Si-Si bond-breaking attack of HF2⁻(aq) on the Si(SiH3)(OH)2-SiH3 cluster model of silicon, 1 further explicit water, etchant at 1 mol/L, associative path by ωB97M-V/SMD//B3LYP-D4 (remark: this method missed its lab check; the change with temperature is unreliable; with so few waters the barrier may be far off) -> activation free energy at 80 °C (largest rise from the reactants or any earlier minimum) 61.3 kJ/mol, log10 k (Eyring, per bond, k in s⁻¹, 80 °C, 1 M etchant) 3.8
aqueous-phase B–O hydrolysis of the borosilicate glass model B(OH)2–OSi(OH)3 with H3O⁺ as the acid, 2 further explicit waters, etchant at 1 mol/L, associative path by ωB97M-V/SMD//B3LYP-D4 (remark: this method missed its lab check; the change with temperature is unreliable; probably too high, as the hydronium must stay beside the bond) -> activation free energy at 80 °C (largest rise from the reactants or any earlier minimum) 75.6 kJ/mol, log10 k (Eyring, per bond, k in s⁻¹, 80 °C, 1 M etchant) 1.7, activation free energy at 160 °C (largest rise from the reactants or any earlier minimum) 90.1 kJ/mol, log10 k (Eyring, per bond, k in s⁻¹, 160 °C, 1 M etchant) 2.1
hydrolysis of the Ta–O bond in the Ta2O5 cluster model TaO(OH)2-OTaO(OH)2 by H2O in aqueous solution, 3 further explicit waters, in pure water, hydrolysis by ωB97M-V/SMD//B3LYP-D4 (remark: this method missed its lab check; the change with temperature is unreliable; the metal has fewer neighbors than in many solids, so may react far more easily than its film; the metal may hold too few waters; ωB97M-V's barriers on metals are below measured ones; forms with a further bridge, which can be much lower, were left out) -> activation free energy at 80 °C (largest rise from the reactants or any earlier minimum) 57.0 kJ/mol, lg(k/s⁻¹) per bond from Eyring theory in pure H2O at 80 °C 4.4, activation free energy at 160 °C (largest rise from the reactants or any earlier minimum) 58.6 kJ/mol, lg(k/s⁻¹) per bond from Eyring theory in pure H2O at 160 °C 5.9
aqueous cleavage of the Si-O bond of SiF-O at a corner of the cube Si8O12, whose other corners bear H (a cluster model of SiO2) by water (helped by H3PO4), 3 further explicit waters, etchant at 1 mol/L, associative path by ωB97M-V/SMD//B3LYP-D4 (remark: this method missed its lab check; the change with temperature is unreliable) -> activation free energy at 80 °C (largest rise from the reactants or any earlier minimum) 89.4 kJ/mol, log10 k (Eyring, per bond, k in s⁻¹, 80 °C, 1 M etchant) -0.4, activation free energy at 160 °C (largest rise from the reactants or any earlier minimum) 108.0 kJ/mol, log10 k (Eyring, per bond, k in s⁻¹, 160 °C, 1 M etchant) -0.1
aqueous oxidation of the Si-H bond in SiH3-H by H2O2 with HF, 3 further explicit waters, etchant at 1 mol/L, its parts already together, one-step oxidation by ωB97M-V/SMD//B3LYP-D4 (remark: this method missed its lab check; the change with temperature is unreliable) -> activation free energy at 80 °C (largest rise from the reactants or any earlier minimum) 147.7 kJ/mol, decadic logarithm of the Eyring–Polanyi rate per bond in s⁻¹ at 80 °C with the pre-formed etchant complex at 1 mol dm⁻³ -9.0
reaction of H3O⁺(aq) with the ZrO2 model cluster Zr(OH)3-OZr(OH)3 that hydrolyzes the Zr–O bond, 6 further explicit waters, etchant at 1 mol/L, hydrolysis by ωB97M-V/SMD//B3LYP-D4 (remark: this method missed its lab check; the change with temperature is unreliable; the metal has fewer neighbors than in many solids, so may react far more easily than its film; the metal may hold too few waters; ωB97M-V's barriers on metals are below measured ones; forms with a further bridge, which can be much lower, were left out) -> activation free energy at 80 °C (largest rise from the reactants or any earlier minimum) 63.7 kJ/mol, log10 k (Eyring, per bond, k in s⁻¹, 80 °C, 1 M etchant) 3.4, activation free energy at 160 °C (largest rise from the reactants or any earlier minimum) 64.5 kJ/mol, log10 k (Eyring, per bond, k in s⁻¹, 160 °C, 1 M etchant) 5.2
the aqueous oxidation of the Si-Sn bond of SiH3-SnH3 (a cluster model of SiGeSn) by peracetic acid, 3 further explicit waters, etchant at 1 mol/L, multistep oxidation by ωB97M-V/SMD//B3LYP-D4 (remark: this method missed its lab check; the change with temperature is unreliable) -> activation free energy at 80 °C (largest rise from the reactants or any earlier minimum) 110.7 kJ/mol, log10 k (Eyring, per bond, k in s⁻¹, 80 °C, 1 M etchant) -3.5
reaction in which peracetic acid oxidizes the Ge–Si bond of the SiGe model cluster Ge(OH)F2–SiH3 in water, 3 further explicit waters, etchant at 1 mol/L, multistep oxidation by ωB97M-V/SMD//B3LYP-D4 (remark: this method missed its lab check; the change with temperature is unreliable; B3LYP-D4 and ωB97M-V disagree, so the saddle may be misplaced; ωB97M-V's barriers for Ge and SiGe are far above those from measured etch rates) -> Δ‡G at 80 °C (greatest increase from the reactants or any preceding local minimum, counting those off the path) 68.6 kJ/mol, log10 k (Eyring, per bond, k in s⁻¹, 80 °C, 1 M etchant) 2.7
Al(OH)2(H2O)-SbH2 + H2O2 reaction in water (Al–Sb bond oxidation, cluster model of AlSb), 3 further explicit waters, etchant at 1 mol/L, multistep oxidation by ωB97M-V/SMD//B3LYP-D4 (remark: this method missed its lab check; the change with temperature is unreliable; the metal has fewer neighbors than in many solids, so may react far more easily than its film; the metal may hold too few waters; ωB97M-V's barriers on metals are below measured ones) -> activation free energy at 80 °C (largest rise from the reactants or any earlier minimum) 47.3 kJ/mol, log10 k (Eyring, per bond, k in s⁻¹, 80 °C, 1 M etchant) 5.9
OH⁻-induced splitting of Si(OSiH3)F2-OSiH3 (SiO2 model cluster) at its Si–O bond under aqueous conditions, 6 further explicit waters, etchant at 1 mol/L, associative path by ωB97M-V/SMD//B3LYP-D4 (remark: this method missed its lab check; the change with temperature is unreliable) -> activation free energy at 80 °C (largest rise from the reactants or any earlier minimum) 70.9 kJ/mol, log10 k (Eyring, per bond, k in s⁻¹, 80 °C, 1 M etchant) 2.4
splitting of the Ti–N bond of TiF3-NHTi(OH)3 (a molecular model of the oxidised surface of titanium nitride) on reaction with H3PO4 in water, 3 further explicit waters, etchant at 1 mol/L, a path on which the metal first binds the new group by ωB97M-V/SMD//B3LYP-D4 (remark: this method missed its lab check; the change with temperature is unreliable; rough, as its top isn't a saddle; the metal has fewer neighbors than in many solids, so may react far more easily than its film; the metal may hold too few waters; ωB97M-V's barriers on metals are below measured ones; forms with a further bridge, which can be much lower, were left out) -> activation free energy at 80 °C (largest rise from the reactants or any earlier minimum) 33.9 kJ/mol, log10 k (Eyring, per bond, k in s⁻¹, 80 °C, 1 M etchant) 7.8, activation free energy at 160 °C (largest rise from the reactants or any earlier minimum) 31.8 kJ/mol, log10 k (Eyring, per bond, k in s⁻¹, 160 °C, 1 M etchant) 9.1
HF2⁻-induced splitting of Sn(OH)F2-OSn(OH)3 (SnO2 model cluster) at its Sn–O bond under aqueous conditions, 3 further explicit waters, etchant at 1 mol/L, a path on which the metal first binds the new group by ωB97M-V/SMD//B3LYP-D4 (remark: this method missed its lab check; the change with temperature is unreliable; the metal has fewer neighbors than in many solids, so may react far more easily than its film; the metal may hold too few waters; ωB97M-V's barriers on metals are below measured ones; forms with a further bridge, which can be much lower, were left out) -> activation free energy at 80 °C (largest rise from the reactants or any earlier minimum) 78.7 kJ/mol, log10 k (Eyring, per bond, k in s⁻¹, 80 °C, 1 M etchant) 1.2
Si–H cleavage through NH3-assisted water attack on SiF3-H in aqueous solution, 3 further explicit waters, etchant at 1 mol/L, associative path by ωB97M-V/SMD//B3LYP-D4 (remark: this method missed its lab check; the change with temperature is unreliable) -> activation free energy at 80 °C (largest rise from the reactants or any earlier minimum) 94.0 kJ/mol, log10 k (Eyring, per bond, k in s⁻¹, 80 °C, 1 M etchant) -1.0
HF-induced splitting of InF2(H2O)-NHIn(OH)2(H2O) (InN model cluster) at its In–N bond with H3O⁺ as co-reactant under aqueous conditions, 3 further explicit waters, etchant at 1 mol/L, its parts already together, a path on which the metal first binds the new group by ωB97M-V/SMD//B3LYP-D4 (remark: this method missed its lab check; the change with temperature is unreliable; the metal has fewer neighbors than in many solids, so may react far more easily than its film; the metal may hold too few waters; ωB97M-V's barriers on metals are below measured ones; forms with a further bridge, which can be much lower, were left out) -> activation free energy at 80 °C (largest rise from the reactants or any earlier minimum) 85.8 kJ/mol, decadic logarithm of the Eyring–Polanyi rate per bond in s⁻¹ at 80 °C with the pre-formed etchant complex at 1 mol dm⁻³ 0.2
H3PO4-mediated Sn–O bond scission in the SnO2 model cluster Sn(OH)2F-OSn(OH)3 in water, 3 further explicit waters, etchant at 1 mol/L, a path on which the metal first binds the new group by ωB97M-V/SMD//B3LYP-D4 (remark: this method missed its lab check; the change with temperature is unreliable; rough, as its top isn't a saddle; the metal has fewer neighbors than in many solids, so may react far more easily than its film; the metal may hold too few waters; ωB97M-V's barriers on metals are below measured ones; forms with a further bridge, which can be much lower, were left out) -> activation free energy at 80 °C (largest rise from the reactants or any earlier minimum) 63.6 kJ/mol, log10 k (Eyring, per bond, k in s⁻¹, 80 °C, 1 M etchant) 3.5, activation free energy at 160 °C (largest rise from the reactants or any earlier minimum) 63.8 kJ/mol, log10 k (Eyring, per bond, k in s⁻¹, 160 °C, 1 M etchant) 5.3
oxidation by aqueous H2O2 of the Si–H bond in SiGe modeled as a Si(GeH3)(SiH3)2–H cluster, 3 further explicit waters, etchant at 1 mol/L, multistep oxidation by ωB97M-V/SMD//B3LYP-D4 (remark: this method missed its lab check; the change with temperature is unreliable) -> activation free energy at 80 °C (largest rise from the reactants or any earlier minimum) 155.2 kJ/mol, log10 k (Eyring, per bond, k in s⁻¹, 80 °C, 1 M etchant) -10.1
the aqueous oxidation of the Si-Si bond of Si(OH)3-Si(SiH3)(GeH3)2 (a cluster model of SiGe) by HO2⁻, 3 further explicit waters, etchant at 1 mol/L, multistep oxidation by ωB97M-V/SMD//B3LYP-D4 (remark: this method missed its lab check; the change with temperature is unreliable) -> activation free energy at 80 °C (largest rise from the reactants or any earlier minimum) 35.2 kJ/mol, log10 k (Eyring, per bond, k in s⁻¹, 80 °C, 1 M etchant) 7.7